Simulation summary

With HSE06 on r²SCAN geometries, we obtain for an O atom (bonded to 2 Ga and 1 Zn; 2.87 Å from the defect) at an O vacancy holding one H (charge +1; as H on metal; the missing O was bonded to 2 Ga and 1 Zn; nearest metals Ga at 1.8 Å, Ga at 1.9 Å, Zn at 2.2 Å, Ga at 2.9 Å and Zn at 3.4 Å) in amorphous InGaZnO_x (In/Ga/Zn molar ratio 1/3/2) (remark: such values missed their lab check; a learned potential made the glass) a ¹⁷O quadrupolar coupling constant C_Q of 5.76 MHz. Calculations on an O atom (bonded to 4 Zn; 2.66 Å from the defect) at interstitial H (charge +1; as a hydroxyl; nearest metals Zn at 2.4 Å, Zn at 2.4 Å, Zn at 2.5 Å, In at 2.7 Å and Zn at 2.7 Å) in amorphous In-Zn mixed oxide with a molar In-to-Zn ratio of 1:5 with LAK on r²SCAN geometries (remark: such values missed their lab check; a learned potential made the glass) yield a ¹⁷O quadrupolar coupling constant C_Q of 2.44 MHz. Calculations on an O atom (bonded to 2 In and 1 Ga at 1.79 to 2.43 Å) in amorphous In-Ga oxide (In:Ga = 2:1) (defect-free, quenched sample 3) with r²SCAN with semicore states (remark: such values missed their lab check; a learned potential made the glass) yield a ¹⁷O quadrupolar coupling constant C_Q of 5.49 MHz. Calculations on an O atom (bonded to 1 In and 2 Ga at 1.87 to 2.12 Å) in amorphous In-Ga mixed oxide with a molar In-to-Ga ratio of 1:5 (defect-free, quenched sample 6) with r²SCAN with semicore states (remark: such values missed their lab check; a learned potential made the glass) yield a ¹⁷O quadrupolar coupling constant C_Q of 5.49 MHz. Calculations on an O atom (bonded to 2 In and 2 Zn; 3.87 Å from the defect) at interstitial H (charge -1; as H on metal; nearest metals In at 1.9 Å, In at 2.5 Å, In at 2.5 Å, Zn at 2.5 Å and Ga at 2.7 Å) in amorphous InGaZnO_x (In/Ga/Zn molar ratio 2/1/3) with r²SCAN (remark: such values missed their lab check; a learned potential made the glass; usually not the lowest form at this charge) yield a ¹⁷O quadrupolar coupling constant C_Q of -3.04 MHz and a ηQ of 0.87. With r²SCAN, we obtain for an O atom (bonded to 3 Ga; 2.67 Å from the defect) at interstitial H (charge +1; as a hydroxyl; nearest metals Ga at 2.3 Å, In at 2.8 Å, Ga at 3.0 Å, Zn at 3.1 Å and Ga at 3.2 Å) in amorphous InGaZnO_x (In/Ga/Zn molar ratio 1/4/1) (remark: such values missed their lab check; a learned potential made the glass; includes a lasting rearrangement of the glass) a ¹⁷O quadrupolar coupling constant C_Q of 5.69 MHz and a ηQ of 0.30. With LAK on r²SCAN geometries, we obtain for an O atom (bonded to 1 Ga and 2 Zn at 1.84 to 1.94 Å) in amorphous InGaZnO_x (In/Ga/Zn molar ratio 1/3/6) (defect-free, quenched sample 7) (remark: such values missed their lab check; a learned potential made the glass) a ¹⁷O quadrupolar coupling constant C_Q of 2.98 MHz. With LAK on r²SCAN geometries, we obtain for an O atom (bonded to 2 Ga and 1 Zn at 1.84 to 1.88 Å) in amorphous InGaZnO_x (In/Ga/Zn molar ratio 1/2/1) (defect-free, quenched sample 8) (remark: such values missed their lab check; a learned potential made the glass) a ¹⁷O quadrupolar coupling constant C_Q of 5.66 MHz. Calculations on an O atom (bonded to 1 In and 2 Ga; to 2 In and 1 Ga without the defect; 3.95 Å from the defect) at an O vacancy holding one H (charge +1; as H on metal; the missing O was bonded to 1 In, 2 Ga and 1 Zn; nearest metals Ga at 2.0 Å, Zn at 2.1 Å, In at 2.3 Å, Ga at 2.4 Å and Ga at 3.4 Å) in amorphous InGaZnO_x (In/Ga/Zn molar ratio 2/3/1) with HSE06 on r²SCAN geometries (remark: such values missed their lab check; a learned potential made the glass; includes a lasting rearrangement of the glass) yield a ¹⁷O quadrupolar coupling constant C_Q of -4.18 MHz. Calculations on an O atom (bonded to 3 In and 2 Zn at 1.96 to 2.37 Å) in amorphous In-Zn mixed oxide with a molar In-to-Zn ratio of 1:3 (defect-free, quenched sample 5) with r²SCAN with semicore states (remark: such values missed their lab check; a learned potential made the glass; the sign means little, as η is near 1) yield a ¹⁷O quadrupolar coupling constant C_Q of -2.74 MHz. With HSE06 on r²SCAN geometries, we obtain for an O atom (bonded to 4 In and 1 Zn; 3.08 Å from the defect) at an O vacancy holding one H (charge +1; as H on metal; the missing O was bonded to 2 In and 2 Zn; nearest metals In at 1.9 Å, Zn at 2.0 Å, Zn at 2.4 Å, In at 2.6 Å and Ga at 3.5 Å) in amorphous InGaZnO_x (In/Ga/Zn molar ratio 5/1/3) (remark: such values missed their lab check; a learned potential made the glass) a ¹⁷O quadrupolar coupling constant C_Q of -2.17 MHz. Calculations on an O atom (bonded to 1 Ga and 3 Zn; 3.51 Å from the defect) at an O vacancy (charge 0; the missing O was bonded to 1 Ga and 2 Zn; nearest metals Ga at 1.5 Å, Zn at 1.5 Å, Zn at 2.1 Å, Ga at 3.2 Å and Zn at 3.4 Å) in amorphous Ga-Zn mixed oxide with a molar Ga-to-Zn ratio of 1:2 with HSE06 on r²SCAN geometries (remark: such values missed their lab check; a learned potential made the glass) yield a ¹⁷O quadrupolar coupling constant C_Q of -2.60 MHz. With r²SCAN, we obtain for an O atom (bonded to 3 In and 1 Ga; 3.56 Å from the defect) at an O vacancy holding two H (charge +2; as one H on metal and a hydroxyl; the missing O was bonded to 3 In and 1 Ga; nearest metals Ga at 2.0 Å, In at 2.1 Å, In at 2.2 Å, In at 2.4 Å and In at 3.6 Å) in amorphous In-Ga mixed oxide with a molar In-to-Ga ratio of 3:1 (remark: such values missed their lab check; a learned potential made the glass) a ¹⁷O quadrupolar coupling constant C_Q of -2.28 MHz and a ηQ of 0.55. Calculations on an O atom (bonded to 2 Ga and 1 Zn; 3.20 Å from the defect) at interstitial H (charge -1; as a hydroxyl; nearest metals Zn at 2.3 Å, Zn at 2.4 Å, Ga at 2.6 Å, Zn at 2.9 Å and Ga at 2.9 Å) in amorphous Ga-Zn mixed oxide with a molar Ga-to-Zn ratio of 1:1 with LAK on r²SCAN geometries (remark: such values missed their lab check; a learned potential made the glass; metals trap two of the electrons; includes a lasting rearrangement of the glass) yield a ¹⁷O quadrupolar coupling constant C_Q of 2.72 MHz. Calculations on an O atom (bonded to 2 In and 1 Zn at 1.97 to 2.09 Å) in amorphous InGaZnO_x (In/Ga/Zn molar ratio 2/1/2) (defect-free, quenched sample 6) with r²SCAN with semicore states (remark: such values missed their lab check; a learned potential made the glass) yield a ¹⁷O quadrupolar coupling constant C_Q of 4.29 MHz. With r²SCAN, we obtain for an O atom (bonded to 4 In; to 3 In without the defect; 2.83 Å from the defect) at an O vacancy with one H 2.8 Å away (charge -1; as H on metal; the missing O was bonded to 3 In; the metals nearest to the vacant site are In at 1.5 Å, In at 1.9 Å, In at 2.3 Å, In at 2.8 Å and In at 3.4 Å) in amorphous In-Zn mixed oxide with a molar In-to-Zn ratio of 5:1 (remark: such values missed their lab check; a learned potential made the glass; metals trap two of the electrons, and in HSE06 such forms are almost never as stable as charge +1) a ¹⁷O quadrupolar coupling constant C_Q of -2.19 MHz and a ηQ of 0.16. Calculations on an O atom (bonded to 1 In and 3 Zn; 3.34 Å from the defect) at interstitial H (charge -1; as a hydroxyl; nearest metals In at 2.2 Å, Zn at 2.3 Å, Zn at 2.3 Å, Zn at 2.5 Å and Zn at 2.8 Å) in amorphous In-Zn oxide (In:Zn = 1:1) with HSE06 on r²SCAN geometries (remark: such values missed their lab check; a learned potential made the glass; it may ionize in a larger cell; metals trap two of the electrons, and in HSE06 such forms are almost never as stable as charge +1) yield a ¹⁷O quadrupolar coupling constant C_Q of 2.84 MHz. Calculations on an O atom (bonded to 2 In and 2 Zn; 2.87 Å from the defect) at interstitial H (charge -1; as H on metal; nearest metals In at 1.9 Å, In at 2.0 Å, Zn at 2.5 Å, Zn at 2.8 Å and In at 3.0 Å) in amorphous In-Zn mixed oxide with a molar In-to-Zn ratio of 2:1 with r²SCAN (remark: such values missed their lab check; a learned potential made the glass; usually not the lowest form at this charge) yield a ¹⁷O quadrupolar coupling constant C_Q of -1.68 MHz and a ηQ of 0.46. With r²SCAN, we obtain for an O atom (of a hydroxyl; neighbours In at 2.18 Å (which has 6 O), In at 2.19 Å (6 O); H at 0.970 Å; 0.97 Å from the defect) at interstitial H (charge +1; as a hydroxyl; nearest metals In at 2.7 Å, In at 2.8 Å, Zn at 2.9 Å, Zn at 2.9 Å and Ga at 3.1 Å) in amorphous InGaZnO_x (In/Ga/Zn molar ratio 1/1/2) (remark: such values missed their lab check; a learned potential made the glass) a ¹⁷O quadrupolar coupling constant C_Q of -6.56 MHz and a ηQ of 0.74. Calculations on an O atom (bonded to 2 Ga and 1 Zn; 2.54 Å from the defect) at interstitial H (charge -1; as a hydroxyl; nearest metals Zn at 2.4 Å, Ga at 2.4 Å, Ga at 2.4 Å, Zn at 2.5 Å and Ga at 2.6 Å) in amorphous Ga-Zn mixed oxide with a molar Ga-to-Zn ratio of 2:1 with HSE06 on r²SCAN geometries (remark: such values missed their lab check; a learned potential made the glass; metals trap two of the electrons; includes a lasting rearrangement of the glass) yield a ¹⁷O quadrupolar coupling constant C_Q of 4.16 MHz. Calculations on an O atom (bonded to 2 In, 1 Ga and 1 Zn; to 2 In and 1 Ga without the defect; 3.36 Å from the defect) at an O vacancy (charge +2; the missing O was bonded to 3 In; nearest metals In at 2.4 Å, In at 2.5 Å, In at 3.0 Å, Zn at 3.1 Å and In at 3.2 Å) in amorphous In-Ga-Zn oxide (In:Ga:Zn = 3:1:1) with r²SCAN (remark: such values missed their lab check; a learned potential made the glass) yield a ¹⁷O quadrupolar coupling constant C_Q of 4.35 MHz and a ηQ of 0.09. Calculations on an O atom (bonded to 2 In and 2 Zn at 1.92 to 2.52 Å) in amorphous InGaZnO_x (In/Ga/Zn molar ratio 5/1/6) (defect-free, quenched sample 7) with LAK on r²SCAN geometries (remark: such values missed their lab check; a learned potential made the glass) yield a ¹⁷O quadrupolar coupling constant C_Q of 3.30 MHz. With LAK on r²SCAN geometries, we obtain for an O atom (bonded to 3 In and 1 Ga at 1.93 to 2.37 Å) in amorphous In-Ga mixed oxide with a molar In-to-Ga ratio of 1:2 (defect-free, quenched sample 4) (remark: such values missed their lab check; a learned potential made the glass) a ¹⁷O quadrupolar coupling constant C_Q of 2.48 MHz. Calculations on an O atom (bonded to 3 Ga; 2.81 Å from the defect) at an O vacancy with one H 2.2 Å away (charge -1; as H on metal; the missing O was bonded to 2 Ga and 1 Zn; the metals nearest to the vacant site are Ga at 1.4 Å, Ga at 1.6 Å, Zn at 2.4 Å, Ga at 2.7 Å and Zn at 3.1 Å) in amorphous Ga-Zn oxide (Ga:Zn = 5:1) with LAK on r²SCAN geometries (remark: such values missed their lab check; a learned potential made the glass; metals trap two of the electrons) yield a ¹⁷O quadrupolar coupling constant C_Q of 4.99 MHz. Calculations on an O atom (bonded to 1 In and 3 Zn; 2.67 Å from the defect) (the higher in coupling of 2 such) at an O vacancy with one H 4.2 Å away (charge -1; as H on metal; the missing O was bonded to 4 Zn; the metals nearest to the vacant site are Zn at 1.5 Å, Zn at 1.7 Å, In at 2.1 Å, Zn at 2.7 Å and Zn at 3.3 Å) in amorphous In-Ga-Zn oxide (In:Ga:Zn = 1:1:4) with r²SCAN (remark: such values missed their lab check; a learned potential made the glass; it may ionize in a larger cell; metals trap two of the electrons, and in HSE06 such forms are almost never as stable as charge +1) yield a ¹⁷O quadrupolar coupling constant C_Q of 2.71 MHz and a ηQ of 0.03. Calculations on an O atom (bonded to 1 In and 3 Zn; 2.96 Å from the defect) at interstitial H (charge -1; as a hydroxyl; nearest metals Zn at 2.2 Å, Zn at 2.4 Å, Zn at 2.5 Å, Zn at 2.5 Å and Zn at 2.6 Å) in amorphous In-Zn oxide (In:Zn = 1:2) with r²SCAN (remark: such values missed their lab check; a learned potential made the glass; it may ionize in a larger cell; metals trap two of the electrons, and in HSE06 such forms are almost never as stable as charge +1; includes a lasting rearrangement of the glass) yield a ¹⁷O quadrupolar coupling constant C_Q of -2.70 MHz and a ηQ of 0.86. With LAK on r²SCAN geometries, we obtain for an O atom (bonded to 2 In and 2 Ga; 3.45 Å from the defect) at interstitial H (charge -1; as H on metal; nearest metals In at 1.8 Å, Ga at 2.9 Å, Ga at 3.0 Å, Ga at 3.2 Å and Ga at 3.3 Å) in amorphous In-Ga mixed oxide with a molar In-to-Ga ratio of 1:1 (remark: such values missed their lab check; a learned potential made the glass; usually not the lowest form at this charge) a ¹⁷O quadrupolar coupling constant C_Q of -3.42 MHz. With LAK on r²SCAN geometries, we obtain for an O atom (bonded to 1 In and 3 Zn; 3.01 Å from the defect) at an O vacancy holding two H (charge +2; as one H on metal and a hydroxyl; the missing O was bonded to 1 In and 2 Zn; nearest metals Zn at 1.9 Å, Zn at 2.0 Å, In at 2.1 Å, In at 3.3 Å and Ga at 3.4 Å) in amorphous InGaZnO_x (In/Ga/Zn molar ratio 3/1/2) (remark: such values missed their lab check; a learned potential made the glass; the sign means little, as η is near 1) a ¹⁷O quadrupolar coupling constant C_Q of -2.69 MHz. Calculations on an O atom (bonded to 3 Ga; 3.96 Å from the defect) at interstitial H (charge -1; as a hydroxyl; nearest metals Ga at 2.4 Å, Ga at 2.4 Å, Ga at 2.5 Å, Ga at 3.0 Å and Ga at 3.2 Å) in amorphous-phase Ga2O3 with LAK on r²SCAN geometries (remark: such values missed their lab check; a learned potential made the glass; metals trap two of the electrons) yield a ¹⁷O quadrupolar coupling constant C_Q of 5.03 MHz. Calculations on an O atom (bonded to 2 In and 1 Ga; 2.92 Å from the defect) at an O vacancy (charge 0; the missing O was bonded to 2 In and 1 Ga; nearest metals In at 1.5 Å, In at 1.8 Å, Ga at 2.2 Å, In at 3.6 Å and Ga at 3.7 Å) in amorphous InGaZnO_x (In/Ga/Zn molar ratio 3/2/1) with LAK on r²SCAN geometries (remark: such values missed their lab check; a learned potential made the glass; the structure isn't a minimum in HSE06) yield a ¹⁷O quadrupolar coupling constant C_Q of 3.72 MHz. With r²SCAN, we obtain for an O atom (bonded to 2 In and 1 Ga; 2.38 Å from the defect) at interstitial H (charge -1; as a hydroxyl; nearest metals In at 2.6 Å, In at 2.7 Å, In at 2.7 Å, In at 2.7 Å and In at 2.7 Å) in amorphous In-Ga-Zn oxide (In:Ga:Zn = 4:1:1) (remark: such values missed their lab check; a learned potential made the glass; the structure isn't a minimum in HSE06; it may ionize in a larger cell; metals trap two of the electrons, and in HSE06 such forms are almost never as stable as charge +1) a ¹⁷O quadrupolar coupling constant C_Q of 4.77 MHz and a ηQ of 0.29.